First-principles data

According to HSE06, Ag on the Pd site (Ag_Pd) in HfPd (Cmcm, #63) (sublattice concentration 1/12) has a substitution energy E_sub of 1.97 eV.

At the r2SCAN level, Al on the Ga site (Al_Ga) (5-fold site) in TbGa6 (P4/nbm, #125) (sublattice concentration 1/24) (remark: doubtful: it includes the strain energy of another functional's geometry) shows a substitution energy E_sub of -0.34 eV.

At the r2SCAN level, Rh on the S site (Rh_S) (site 1 of 3) in V5S8 (C2/m, #12) (sublattice concentration 1/16) (remark: doubtful) shows a substitution energy E_sub of 2.49 eV.

According to PBEsol, vanadium on the Ti site (site 1 of 3) in TaTi5C4Si2 (P-3m1, #164) (sublattice concentration 1/20) has a substitution energy E_sub of 0.58 eV.

At the SevenNet-l3i5 (machine-learned potential) level, Be on the Pt site (Be_Pt) in PtS (P42/mmc, #131) (sublattice concentration 1/16) shows a substitution energy E_sub of -0.17 eV.

At the PBEsol level, Cu on the Al site (Cu_Al) in delafossite AgAlO2 (R-3m, #166) (sublattice concentration 1/7) shows a substitution energy E_sub of 6.71 eV.

According to PET-OMat-S (machine-learned potential), Ni on the Pd site (Ni_Pd) (site 1 of 2) in La8PtPd5 (I-4, #82) (sublattice concentration 1/10) has a substitution energy E_sub of 1.05 eV.

At the PET-OMat-S (machine-learned potential) level, In substituting for Mg in MgY2Rh (P4/mmm) (1 in 8) shows a substitution energy E_sub of -1.02 eV.

At the PBEsol level, Cl substituting for Br in CsBrF6 (R-3m) (1 in 4) shows a substitution energy E_sub of 2.45 eV.

At the PET-OMat-S (machine-learned potential) level, Ga on the Si site (Ga_Si) (site 1 of 7) in SnSi13 (Imm2, #44) (sublattice concentration 1/26) shows a substitution energy E_sub of 0.36 eV.

According to HSE06, Cd substituting for Al (site 2 of 7) in MoAl4 (P1) (1 in 24) has a substitution energy E_sub of 1.71 eV.

At the HSE06 level, Ge on the Sn site (Ge_Sn) (site 1 of 2) in SnS2 (R-3m, #166) (sublattice concentration 1/12) (remark: doubtful: it includes the strain energy of another functional's geometry) shows a substitution energy E_sub of 0.86 eV.